Nb4 Ru1 V1 (space group P4/mmm) by DFT (r2SCAN) => ρ<sub>0λ</sub> along c 13.05 10⁻¹⁶ Ω m²
S1 Se2 Te1 W2 (space group Cm) by r2SCAN+rVV10 => direction-averaged hole mass m<sub>h</sub> (harmonic mean) 0.897 m₀, highest zone-center phonon frequency of the computed cell 406.5 cm-1, mixing enthalpy with respect to P3m1 W<sub>2</sub>STe<sub>3</sub> and P3m1 W<sub>2</sub>SSe<sub>3</sub> 7.948 meV/atom